First-principles data

Within PBEsol, Mo2TaN3 in P-3m1 (at 1.5 GPa) is found to have a lattice constant a of 2.862 Å, a lattice constant c of 8.463 Å, a density of 11.48 g/cm³, a mean distance to the nearest neighbour of 2.165 Å and a mean distance from the Ta site to its 6 nearest neighbours of 2.182 Å.